First-principles data

Ba2SrTi3O9 (space group Cm) was studied in GGA-PBE, where its electron effective mass equals 1.21 m_0.

HfGeSi4O12 (space group C2) (at 6 GPa) was studied in GGA-PBEsol, where its electron effective mass equals 0.56 m_0.

Within GGA-PBE, NaP2BiSe6 (space group P21) (+0.5% biaxial strain in the (001) plane) is found to have an electron effective mass of 1.13 m_0.

θ-Al2O3 (at 5 GPa) was studied in optB88-vdW, where its electron effective mass equals 0.40 m_0.

Sc4InN5 (space group Immm) was studied in r2SCAN+rVV10, where its electron effective mass equals 0.33 m_0.

Within RPBE+D4, luzonite Ga3AlAs4 (space group P-43m) (ε_biax = -1.2% in the (001) plane) is found to have an electron effective mass of 0.08 m_0.

Within GGA-PBEsol, Au2O3 (space group Fdd2) (+2.4% uniaxial strain along [001], other dimensions held) is found to have an electron effective mass of 0.94 m_0.

BaHfS3 (space group P3m1) was studied in r2SCAN meta-GGA, where its electron effective mass equals 0.91 m_0.

Within r2SCAN+D3(BJ)-ATM, Ga4ScAlN6 (space group Cm) (-1.2% uniaxial strain along [001]) is found to have an electron effective mass of 0.24 m_0.

Within GGA-PBE, CdSnF6 (space group R-3) is found to have an electron effective mass of 0.54 m_0.

21R-SiC (under uniaxial strain of +3% in the [1-100] direction) was studied in GGA-PBEsol, where its electron effective mass equals 0.41 m_0. As measured, unstrained SiC (α, P63mc) has an electron mass of 0.6 m_e (averaged effective mass).

α-B6O (under uniaxial strain of -3% in the [0001] direction) was studied in SCAN, where its electron effective mass equals 0.34 m_0.

Within GGA-PBEsol, Sr2HfPbO6 (space group P4/mmm) is found to have an electron effective mass of 0.20 m_0.

Zn6S3Te2Se (space group P31m) was studied in GGA-PBE, where its electron effective mass equals 0.13 m_0.

Within GLLB-SC, Ge4SSe3 (space group Pm) (remark: doubtful) is found to have an electron effective mass of 0.28 m_0.

Within PW91+U, Li4ZrTiSi2O10 (space group P4mm) (ε_biax = -1.2% in the (001) plane) is found to have an electron effective mass of 1.87 m_0.